Compound & Symmetry & System & Functional & Result \\
\hline
CoPd$_{3}$Y$_{2}$ & R$\bar{3}$m & - & DFT (r2SCAN) & magnetization M 0.20 μ_B/atom \\
CdPb$_{3}$S$_{2}$Se$_{2}$ & R3m & -1.5% (11$\bar{2}$0) biaxial strain & DFT (r2SCAN) & calculated lowest direct bandgap 0.816 eV \\